First-principles data

O at the Σ9 (221)[1-10] symmetric tilt grain boundary in fcc Cu, 1.3 solute atoms per nm²
functional: r²SCAN
remark: this method missed its lab check
segregation energy from its most stable site in bulk Cu (negative if bound) (most stable site): -0.91 eV